Calculated properties

Formula  System  Method  Remark  Result
gaseous methoxo(methyl)bis(methylcyclopentadienyl)hafnium (Hf(MeCp)2Me(OMe))  C atom (bonded to 3 H and Hf), isolated molecule  RPBE ΔSCF on r²SCAN+rVV10 geometries  its lab check passed, but lacked some of these elements  EB(C 1s) (E_vac = 0, calibrated to one experimental line) 288.16 eV; carbon 1s core-electron binding energy shift (ΔCEBE) from C bonded to 4 H in gaseous CH₄ -2.68 eV
SiO₂ (amorphous, 4.1 surface OH per nm²)  C atom (in a molecule with no bond to the surface; bonded to O and 2 C; one of 2 alike) of intact adsorbed acetylacetone (enol), areal coverage of 0.69 per square nanometer  r²SCAN ΔSCF on r²SCAN+rVV10 geometries  its lab check passed, but had no case like this; one small patch, and a learned potential made the glass; the surface is metastable, as it has a lower form  C 1s core-level binding energy (CLBE, from the surface's pre-adsorption vacuum level, aligned to one measured peak) 292.95 eV
Si(100)-(2×1), with one H on each dimer atom  C atom (in C4H13N2Si; bonded to 3 H and N; one of 4 alike) of the adsorbed product of the step Si-H* + SiH(NMe2)3 → Si-SiH(NMe2)2* + HNMe2, coverage 0.85 per nm²  PBEsol ΔSCF on r²SCAN+rVV10 geometries  its lab check passed, but had no case like this; the product may have lower forms  C 1s core-level binding energy (CLBE, from the surface's pre-adsorption vacuum level, aligned to one measured peak) 289.98 eV
bare (100) face of TiN  C atom (bonded to 3 H and C; 4.3 Å above the adsorbate-free surface's top heavy atom) of intact adsorbed tBuCOOH, areal coverage of 0.86 per square nanometer  r²SCAN ΔSCF on r²SCAN+rVV10 geometries  its lab check passed, but had no case like this; at best metastable, as a reacted form is lower; the hole is probably overscreened in this small cell; a charge-transfer final state, so the main line may lie higher  EB(C 1s) (EF = 0, calibrated to one experimental line) 286.13 eV
Ir(111), with a quarter layer of O in fcc hollows (2×2)  C atom (in C14H17Ru; bonded to 3 C and Ru; one of 2 alike) of the adsorbed product of the step Ru(EtCp)2 → C14H17Ru* + H* (Ru(EtCp)2 dissociates at a C-H bond of an ethyl's CH3), coverage 0.98 per nm²  r²SCAN ΔSCF on r²SCAN+rVV10 geometries  its lab check passed, but had no case like this; the product may have lower forms  EB(C 1s) (EF = 0, calibrated to one experimental line) 283.98 eV
Si₃N₄ (amorphous, 4.3 NH₂ + 4.3 NH per nm²)  C atom (bonded to 3 H and N; one of 2 alike) of intact adsorbed HNMe2, areal coverage of 0.86 per square nanometer  r²SCAN ΔSCF on r²SCAN+rVV10 geometries  its lab check passed, but had no case like this; one small patch, and a learned potential made the glass; the surface is metastable, as it has a lower form  C 1s core-level binding energy (CLBE, from the surface's pre-adsorption vacuum level, aligned to one measured peak) 290.06 eV
adsorbate-free Cu (111) facet  C atom (bonded to 3 H and Al; one of 2 alike) of intact adsorbed AlMe2Cl, areal coverage of 1.14 per square nanometer  r²SCAN ΔSCF on r²SCAN+rVV10 geometries  its lab check passed, but had no case like this  EB(C 1s) (EF = 0, calibrated to one experimental line) 282.78 eV
Ru(0001)-p(2×2)-O (θ = 1/4, hcp sites)  C atom (in C7H9Ru; bonded to H, 2 C and Ru; one of 4 alike) of the adsorbed product of the step Ru(EtCp)2 → Ru(EtCp)* + EtCp*, areal coverage of 0.99 per square nanometer  PBEsol ΔSCF on r²SCAN+rVV10 geometries  its lab check passed, but had no case like this; the product may have lower forms  EB(C 1s) (EF = 0, calibrated to one experimental line) 284.85 eV